Calculations on aluminum on the indium site with added hydrogen near the interface of a-HfO<sub>2</sub> on a-In<sub>2</sub>O<sub>3</sub> (in the amorphous In<sub>2</sub>O<sub>3</sub>, 3.0 Å away from interface 1) with HSE06 (remark: one site in one model; shallow levels aren't counted) yield a most stable defect charge state with the Fermi energy at the amorphous In<sub>2</sub>O<sub>3</sub> valence-band edge of 3 e and a q(E<sub>F</sub> = E<sub>CBM</sub>), a-In<sub>2</sub>O<sub>3</sub> of 1 e.